Calculated properties

NiMn₂VP₂ (space group Pmc2₁, no. 26) by r2SCAN => bulk modulus 118 GPa
orthorhombic Cu₂BaS₂ by r2SCAN+rVV10 => bulk modulus 78 GPa
MoNbO₄ (space group Cmmm, no. 65) by r2SCAN+U => bulk modulus 222 GPa
Ga₂Mn (space group P4/mmm, no. 123) by r2SCAN => bulk modulus 84 GPa
ZnNd₂BaO₅ (space group I4/mcm, no. 140) by r2SCAN+rVV10 => bulk modulus 133 GPa
Ti3Sn2O10 (space group P42/mnm) by r2SCAN+rVV10 => bulk modulus 227 GPa
AlGa₃Ca₃ (space group Imm2, no. 44) by r2SCAN => bulk modulus 37 GPa
MoW₆ (space group R3̄, no. 148) by r2SCAN => bulk modulus 313 GPa
D019 Rh₃Mo (space group P6₃/mmc, no. 194) by r2SCAN => bulk modulus 297 GPa
Gd4Te7 (space group P-4m2) by r2SCAN => bulk modulus 58 GPa
antiperovskite Sc3InN (space group Pm-3m) by r2SCAN => bulk modulus 113 GPa
Sn₃La₅Ca (space group P6₃/mcm, no. 193) by r2SCAN => bulk modulus 46 GPa